orthorhombic magnesium hafnium oxide (MgHf2O5) (Cmcm); r²SCAN; computed band gap: 5.42 eV
orthorhombic K2MgHF3 (Immm); HSE06; computed band gap: 6.34 eV